Computed values

Formula & Symmetry & Case & Theory & Remark & Result & experimental value \\
\hline
NaPS$_{3}$ & P2$_{1}$/m & point defect Cl$_{S}$ (site 1 of 5), substituted fraction x = 1/24 & r²SCAN+rVV10 & - & net spin moment of the cell 1 μB; largest spin moment on one atom 0.211 μB & - \\
FeMnNi$_{9}$Pt & Amm2 & - & LDA & - & density of states within about 0.4 eV of the Fermi level 1.305 states/eV per atom; spin polarisation near the Fermi level -26.30 %; largest spin moment on one atom 3.025 μB & - \\
Cl$_{8}$Sn$_{3}$ & P2$_{1}$/c & - & r²SCAN & doubtful: it includes the strain energy of another functional's geometry & energy of formation -1.11 eV/atom & - \\
chalcopyrite CuGaTe$_{2}$ & - & - & MACE-MPA-0+D3(BJ) (machine-learned potential) & - & energy of formation -0.22 eV/atom & formation enthalpy -168.2 kJ/mol \\
In$_{2}$SbSe & P4/mmm & point defect Sn$_{In}$ (next to 2 Sb and 4 Se), substituted fraction x = 1/16 & PBEsol & - & density of states within about 0.4 eV of the Fermi level 0.334 states/eV per atom & - \\
CoMn$_{3}$ & P4/mmm & point defect Rh$_{Co}$, substituted fraction x = 1/8 & r²SCAN & doubtful: the cell may not be fully relaxed & lattice constant a 2.979 Å; lattice constant c 5.835 Å; mean distance from the doped site to its 8 nearest neighbours 2.558 Å; change in volume per atom -0.970 % & - \\
AlCoIr$_{4}$Pt$_{6}$ & Amm2 & - & PBEsol & not the ground state & density of states within about 0.4 eV of the Fermi level 1.248 states/eV per atom; spin polarisation near the Fermi level -10.52 %; largest spin moment on one atom 1.727 μB; energy of mixing from Pt3Ir2Al and Pt3Ir2Co in the Cmmm structure 1.925 meV/atom & - \\
Ga$_{2}$SeY$_{2}$ & R-3m & point defect Te$_{Se}$, substituted fraction x = 1/7 & HSE06 & - & substitution energy 0.91 eV & - \\
CoGa$_{4}$Rh$_{3}$ & P4/mmm & (110)-oriented surface, 6.3 Å thin film & PBEsol & - & work function 4.89 eV & - \\
AlMo$_{2}$W & P4$_{2}$/mmc & - & PET-OMAD-S (machine-learned potential) & - & elastic constant C44 110.1 GPa; Poisson's ratio (Hill average) 0.262; longitudinal speed of sound in a polycrystal 6.085 km/s; transverse speed of sound in a polycrystal 3.458 km/s; elastic Debye temperature 464.2 K & - \\
Hf3Ta3Zr2V & R3 & - & PBEsol & doubtful & extinction coefficient at 589 nm 3.377 & - \\
CaTaNO2 & Pmc21 & - & r²SCAN & - & bulk modulus 160 GPa & - \\
Hf3MoRu2 & P4/mmm & (110) surface, 6.8 Å film & r²SCAN & - & surface energy 2.54 J/m2 & - \\
PtS$_{2}$Sc$_{6}$ & P-62m & - & MS0 & - & energy of formation -1.03 eV/atom & - \\
Ag$_{2}$RhSr$_{4}$ & C2/m & - & r²SCAN+rVV10 & - & calculated band gap 0.00 eV & - \\
HfInNiPt & F-43m & (110)-oriented surface, 6.8 Å thin film & HSE06 & - & density of states within about 0.2 eV of the Fermi level 0.377 states/eV per atom & - \\
Hg$_{3}$Y & P6$_{3}$/mmc & - & PBEsol & - & density of states within about 0.2 eV of the Fermi level 0.469 states/eV per atom & - \\
C$_{3}$CoN$_{3}$Sr$_{3}$ & P6$_{3}$/m & - & r²SCAN+rVV10 & - & calculated smallest direct gap 1.615 eV & - \\
Al$_{2}$GaY & P4/mmm & point defect Pb$_{Al}$, substituted fraction x = 1/16 & PBEsol & - & substitution energy 0.57 eV & - \\
Al$_{6}$Au$_{2}$Pd & C2/m & point defect V$_{Al}^{0}$ (next to 6 Al, 2 Au and 2 Pd), 45-atom cell, chemical potentials of the pure elements & HSE06 & doubtful: it includes the strain energy of another functional's geometry & defect formation energy 2.15 eV & - \\
AlInSe$_{2}$ & R3m & (11-20)-oriented surface, 9.3 Å thin film & HSE06 & - & calculated smallest direct gap 1.216 eV & - \\
CaP$_{2}$Pd$_{2}$Sr & Pmm2 & - & WC & doubtful: it includes the strain energy of another functional's geometry & energy of mixing from CaPdP and SrPdP in the Pmc21 structure 10.5 meV/atom & - \\
SrMg2Ir2 & I4/mmm & (100) surface, 10.9 Å film & N12 & - & work function 3.53 eV & - \\
Ca$_{2}$Cu$_{2}$Ga & C2/c & (010)-oriented surface, 11.1 Å thin film & HSEsol & - & work function 3.15 eV & - \\